First-principles data

[r²SCAN, for the best-conducting or the mean polarisation] Li2Cd2Zn in P4/m: ħω_p of the lowest plasmon (most conductive polarisation or polarisation average) = 9.10 eV
[r²SCAN, for the best-conducting or the mean polarisation] tetragonal BaCd2Sn2 in I4/mmm, #139, wavelength: 508, thickness: 10: ħω_p of the lowest plasmon (most conductive polarisation or polarisation average) = 9.96 eV
[r²SCAN, for the best-conducting or the mean polarisation] hexagonal ordered Na0.5Li1.5Hg in P6/mmm, #191: ħω_p of the lowest plasmon (most conductive polarisation or polarisation average) = 5.57 eV
[PBEsol, for the best-conducting or the mean polarisation] hexagonal BaTl5 in P6/mmm, #191, wavelength: 250, thickness: 10: ħω_p of the lowest plasmon (most conductive polarisation or polarisation average) = 9.32 eV
[r²SCAN, for the best-conducting or the mean polarisation] cubic PtCdSn in F-43m, #216 (remark: above a zero of ε1 at 2.57 eV that is too damped to count): ħω_p of the lowest plasmon (most conductive polarisation or polarisation average) = 12.84 eV
[r²SCAN, for the best-conducting or the mean polarisation] tetragonal V2Pd in P4/nmm, #129: ħω_p of the lowest plasmon (most conductive polarisation or polarisation average) = 10.97 eV
[r²SCAN, for the best-conducting or the mean polarisation] trigonal Pt2ZnGe2 in P-3m1, #164 (remark: above a zero of ε1 at 1.20 eV that is too damped to count): ħω_p of the lowest plasmon (most conductive polarisation or polarisation average) = 15.02 eV
[r²SCAN, for the best-conducting or the mean polarisation] tetragonal ThAu2Ge2 in I4/mmm, #139 (remark: above a zero of ε1 at 0.90 eV that is too damped to count): ħω_p of the lowest plasmon (most conductive polarisation or polarisation average) = 13.44 eV